DFT results

Calculations on an O atom (bonded to 1 In, 1 Ga and 1 Zn at 1.85 to 2.10 Å) in InGaZnO4 (amorphous, low density, 5.53 g/cm³) (defect-free, quenched sample 3) with HSE06 on r2SCAN geometries (remark: such values missed their lab check; a learned potential made the glass) yield a ¹⁷O quadrupolar coupling constant C_Q of 5.76 MHz.